First-principles data

With HSE06 on r2SCAN geometries, we obtain for an O atom (of a hydroxyl; neighbours Ga at 1.86 Å (which has 5 O), Ga at 1.95 Å (5 O); H at 0.970 Å; 0.97 Å from the defect) at interstitial H (charge +1; as a hydroxyl; nearest metals Ga at 2.3 Å, Ga at 2.3 Å, Ga at 2.8 Å, Ga at 2.8 Å and Ga at 3.2 Å) in Ga2O3 (amorphous) (remark: such values missed their lab check; a learned potential made the glass; the sign means little, as η is near 1) a ¹⁷O quadrupole coupling C_Q (eQV_zz/h) of 6.91 MHz and a quadrupole asymmetry parameter η of 0.80.
With r2SCAN, we obtain for a F_i-Cl_O pair in monoclinic ZrO2 (space group P2_1/c, No. 14) (q = 0, 3-fold coordinated O site, host O–Zr bond lengths 2.05–2.16 Å) a QTAIM charge of a single O atom 3.8 Å away from the defect centre of -1.35 e, a QTAIM charge of a single O atom 3.9 Å away from the defect centre of -1.29 e, a QTAIM charge of a single Zr atom 4.1 Å away from the defect centre of 2.66 e, an avg. Bader charge (2 O sites, 4.3 Å from defect center) of -1.35 e and a QTAIM charge of a single Zr atom 4.7 Å away from the defect centre of 2.67 e.